Calculated properties

According to r2SCAN, Sc2Pt2Ag [P4/mbm] has a n(Sc 3d) per atom summed over filled states of 1.8, a centre of gravity of the occupied Sc 3d states with respect to the Fermi energy of -2.86 eV, a n(Pt 5d) per atom summed over filled states of 9.1, a centre of gravity of the occupied Pt 5d states with respect to the Fermi energy of -3.66 eV, a n(Ag 4d) per atom summed over filled states of 9.8 and a centre of gravity of the occupied Ag 4d states with respect to the Fermi energy of -4.82 eV.
According to r2SCAN, MgScTa2N4 [P2/m, No. 10] has a n(Sc 3d) per atom summed over filled states of 1.6, a centre of gravity of the occupied Sc 3d states with respect to the Fermi energy of -4.49 eV, a n(Ta 5d) per atom summed over filled states of 3.1, a centre of gravity of the occupied Ta 5d states with respect to the Fermi energy of -4.73 eV, a n(N 2p) per atom summed over filled states of 4.3 and a centre of gravity of the occupied N 2p states with respect to the Fermi energy of -5.41 eV.
At the r2SCAN level, Sc3Sb [Pmmn] shows a n(Sc 3d) per atom summed over filled states of 2.0, a centre of gravity of the occupied Sc 3d states with respect to the Fermi energy of -1.39 eV, a n(Sb 5s) per atom summed over filled states of 1.5, a centre of gravity of the occupied Sb 5s states with respect to the Fermi energy of -10.33 eV, a n(Sb 5p) per atom summed over filled states of 3.9 and a centre of gravity of the occupied Sb 5p states with respect to the Fermi energy of -3.77 eV.
At the r2SCAN level, Ta4Fe5Zn [P4/mmm, No. 123] shows a n(Ta 5d) per atom summed over filled states of 4.1, a centre of gravity of the occupied Ta 5d states with respect to the Fermi energy of -2.72 eV, a n(Fe 3d) per atom summed over filled states of 6.9, a centre of gravity of the occupied Fe 3d states with respect to the Fermi energy of -2.02 eV, a n(Zn 3d) per atom summed over filled states of 9.9 and a centre of gravity of the occupied Zn 3d states with respect to the Fermi energy of -7.30 eV.
At the r2SCAN+rVV10 level, Ba3InO [Pm-3m, No. 221] shows a n(O 2p) per atom summed over filled states of 5.3 and a centre of gravity of the occupied O 2p states with respect to the Fermi energy of -3.61 eV.
According to r2SCAN, PdIn3 [Pnma] has a n(Pd 4d) per atom summed over filled states of 9.3, a centre of gravity of the occupied Pd 4d states with respect to the Fermi energy of -3.69 eV, a n(In 5s) per atom summed over filled states of 1.1, a centre of gravity of the occupied In 5s states with respect to the Fermi energy of -5.49 eV, a n(In 5p) per atom summed over filled states of 1.9 and a centre of gravity of the occupied In 5p states with respect to the Fermi energy of -3.66 eV.
According to r2SCAN, Sr2Mg3Ir2 [C2/m, No. 12] has a n(Ir 5d) per atom summed over filled states of 8.8 and a centre of gravity of the occupied Ir 5d states with respect to the Fermi energy of -1.88 eV.
At the r2SCAN+U level, KFe4(PO4)3 [P21/c, No. 14] shows a n(K 3p) per atom summed over filled states of 6.0, a centroid of the occupied K 3p PDOS (E_VBM = 0) of -13.09 eV, a n(Fe 3d) per atom summed over filled states of 6.2, a centroid of the occupied Fe 3d PDOS (E_VBM = 0) of -3.62 eV, a n(P 3p) per atom summed over filled states of 1.0 and a centroid of the occupied P 3p PDOS (E_VBM = 0) of -7.03 eV.
At the r2SCAN level, La6RhAg2C [P21/c, No. 14] shows a n(Ag 4d) per atom summed over filled states of 9.7, a centre of gravity of the occupied Ag 4d states with respect to the Fermi energy of -5.12 eV, a n(C 2p) per atom summed over filled states of 3.1 and a centre of gravity of the occupied C 2p states with respect to the Fermi energy of -1.85 eV.
At the r2SCAN level, LuNi4Au [F-43m] shows a n(Lu 5d) per atom summed over filled states of 2.6, a centre of gravity of the occupied Lu 5d states with respect to the Fermi energy of -2.90 eV, a n(Lu 4f) per atom summed over filled states of 14, a centre of gravity of the occupied Lu 4f states with respect to the Fermi energy of -4.00 eV, a n(Ni 3d) per atom summed over filled states of 8.9 and a centre of gravity of the occupied Ni 3d states with respect to the Fermi energy of -1.65 eV.
At the r2SCAN level, Mg2NiIr3Ge4 [P-4m2, No. 115] shows a n(Ge 4p) per atom summed over filled states of 3.0 and a centre of gravity of the occupied Ge 4p states with respect to the Fermi energy of -4.62 eV.
According to r2SCAN+U, AgCdPuO5 [C2/c, No. 15] has a n(Pu 5f) per atom summed over filled states of 4.8, a centroid of the occupied Pu 5f PDOS (E_VBM = 0) of -2.55 eV, a n(O 2p) per atom summed over filled states of 4.6 and a centroid of the occupied O 2p PDOS (E_VBM = 0) of -3.00 eV.